{"formula": "Ru2Si on InGaP2(110)", "xc": "r²SCAN with HSE06 band edges", "remark": "this method failed a lab check: a barrier's change between two contacts on one III–V crystal; this method failed a lab check: a barrier's change between two nitrides or other such compounds on Si or Ge", "Schottky barrier height for electrons [eV]": 0.552, "Schottky barrier height for holes [eV]": 1.18}
{"formula": "P63/mmc MnBi(10-10) on Pnma Ca2Si(011)", "xc": "r²SCAN+rVV10 with HSE06 band edges", "remark": "this method failed a lab check: a barrier's change between two metals on one substrate", "Schottky barrier height for electrons [eV]": 0.573, "Schottky barrier height for holes [eV]": 0.103}
{"formula": "I4/mcm W5Si3(100) on Pmn21 AgCd2GaS4(100)", "xc": "r²SCAN+rVV10 with HSE06 band edges", "remark": "this method failed a lab check: a barrier's change between two metals on one substrate", "Schottky barrier height for electrons [eV]": 0.764, "Schottky barrier height for holes [eV]": 1.46}
{"formula": "P-62m Yb3Si5(10-10) on P63/mmc SrIn2P2(0001)", "xc": "r²SCAN+rVV10 with HSE06 band edges", "remark": "this method failed a lab check: a barrier's change between two metals on one substrate", "Schottky barrier height for electrons [eV]": 0.869, "Schottky barrier height for holes [eV]": 0.133}
{"formula": "face-centered cubic Ag(100)/cubic ZnAl2O4(100), lattice match 3", "xc": "r²SCAN+rVV10 with HSE06 band edges", "remark": "this method failed a lab check: a barrier's change between two metals on one substrate", "Schottky barrier height for electrons [eV]": 2.82, "Schottky barrier height for holes [eV]": 3.22}
{"formula": "cubic SrMg(110)/half-Heusler ZrCoBi(110)", "xc": "r²SCAN+rVV10 with HSE06 band edges", "remark": "this method failed a lab check: a barrier's change between two metals on one substrate", "Schottky barrier height for electrons [eV]": 0.480, "Schottky barrier height for holes [eV]": 0.816}
{"formula": "fcc Au(111)/tetragonal BaSrTi2O6(100) [perovskite (110)], lattice match 3", "xc": "r²SCAN+rVV10 with HSE06 band edges", "remark": "this method failed a lab check: a barrier's change between two metals on one substrate", "Schottky barrier height for electrons [eV]": 0.416, "Schottky barrier height for holes [eV]": 2.89}
{"formula": "α-Al(110)/trigonal La2O2Se(0001), lattice match 4", "xc": "r²SCAN+rVV10 with HSE06 band edges", "remark": "this method failed a lab check: a barrier's change between two metals on one substrate", "Schottky barrier height for electrons [eV]": 0.772, "Schottky barrier height for holes [eV]": 2.49}
{"formula": "fcc Au(110)/cation-ordered rock-salt Li3NbO4(100), lattice match 3", "xc": "r²SCAN+rVV10 with HSE06 band edges", "remark": "this method failed a lab check: a barrier's change between two metals on one substrate", "Schottky barrier height for electrons [eV]": 2.26, "Schottky barrier height for holes [eV]": 3.23}
{"formula": "Pm-3m PdCu3(100) on C2/c BiVO4(010)", "xc": "r²SCAN+rVV10 with HSE06 band edges", "remark": "this method failed a lab check: a barrier's change between two metals on one substrate", "Schottky barrier height for electrons [eV]": 0.323, "Schottky barrier height for holes [eV]": 2.82}
{"formula": "In(101) on ZrSiO4(101) (zircon structure)", "xc": "r²SCAN+rVV10 with HSE06 band edges", "Schottky barrier height for electrons [eV]": 2.28}
{"formula": "TiAl(101) on YF3(010) (β-YF3 structure)", "xc": "r²SCAN+rVV10 with HSE06 band edges", "Schottky barrier height for electrons [eV]": 3.04}
{"formula": "cubic ScAl3(110)/trigonal CaMg2N2(10-11)", "xc": "r²SCAN+rVV10 with HSE06 band edges", "remark": "this method failed a lab check: a barrier's change between two metals on one substrate", "Schottky barrier height for electrons [eV]": 1.10, "Schottky barrier height for holes [eV]": 2.21}
{"formula": "hexagonal WN(10-10)/rhombohedral CdCN2(11-20), lattice match 3", "xc": "r²SCAN+rVV10 with HSE06 band edges", "remark": "this method failed a lab check: a barrier's change between two metals on one substrate", "Schottky barrier height for electrons [eV]": 1.81, "Schottky barrier height for holes [eV]": 1.78}
{"formula": "cubic YMg(110)/orthorhombic CaZrO3(010)", "xc": "r²SCAN+rVV10 with HSE06 band edges", "remark": "this method failed a lab check: a barrier's change between two metals on one substrate", "Schottky barrier height for electrons [eV]": 0.900, "Schottky barrier height for holes [eV]": 4.73}
{"formula": "ML SnS on a Fe(110) electrode", "xc": "r²SCAN+rVV10 with HSE06 band edges", "remark": "the sheet didn't stay whole; this method failed a lab check: a barrier's change between two contacts, against spectra", "Schottky barrier height for electrons [eV]": 1.13, "Schottky barrier height for holes [eV]": 1.00}
{"formula": "tetragonal NbP(001)/trigonal GeO2(10-11)", "xc": "r²SCAN+rVV10 with HSE06 band edges", "remark": "this method failed a lab check: a barrier's change between two metals on one substrate", "Schottky barrier height for electrons [eV]": 0.399, "Schottky barrier height for holes [eV]": 5.03}
{"formula": "fcc Au(111)/rhombohedral SmSI(0001)", "xc": "r²SCAN+rVV10 with HSE06 band edges", "remark": "this method failed a lab check: a barrier's change between two metals on one substrate; 4f levels left out", "Schottky barrier height for electrons [eV]": 0.835, "Schottky barrier height for holes [eV]": 2.34}
{"formula": "Sb/ZnS(110)", "xc": "r²SCAN with HSE06 band edges", "remark": "this method failed a lab check: a barrier's change between two contacts on one III–V crystal; this method failed a lab check: a barrier's change between two nitrides or other such compounds on Si or Ge", "Schottky barrier height for electrons [eV]": 1.39, "Schottky barrier height for holes [eV]": 1.97}
{"formula": "Pd/Ga2AsSb(001)", "xc": "r²SCAN with HSE06 band edges", "remark": "this method failed a lab check: a barrier's change between two contacts on one III–V crystal; this method failed a lab check: a barrier's change between two nitrides or other such compounds on Si or Ge", "Schottky barrier height for electrons [eV]": 0.218, "Schottky barrier height for holes [eV]": 0.194}
{"formula": "bcc Mo(110)/rutile CoF2(110), lattice match 4", "xc": "r²SCAN+rVV10 with HSE06 band edges", "remark": "this method failed a lab check: a barrier's change between two metals on one substrate", "Schottky barrier height for electrons [eV]": 2.75, "Schottky barrier height for holes [eV]": 2.22}
{"formula": "cubic Mo3Ga(100)/tetragonal Zr3GeO8(001)", "xc": "r²SCAN+rVV10 with HSE06 band edges", "remark": "this method failed a lab check: a barrier's change between two metals on one substrate", "Schottky barrier height for electrons [eV]": 1.48, "Schottky barrier height for holes [eV]": 4.24}
{"formula": "Im-3m Ta(111) on R-3c Al2O3(0001)", "xc": "r²SCAN+rVV10 with HSE06 band edges", "remark": "this method failed a lab check: a barrier's change between two metals on one substrate", "Schottky barrier height for electrons [eV]": 3.61, "Schottky barrier height for holes [eV]": 4.58}
{"formula": "trigonal TiSe2(0001)/hexagonal NaO(0001)", "xc": "r²SCAN+rVV10 with HSE06 band edges", "remark": "this method failed a lab check: a barrier's change between two metals on one substrate", "Schottky barrier height for electrons [eV]": 3.13, "Schottky barrier height for holes [eV]": 0.844}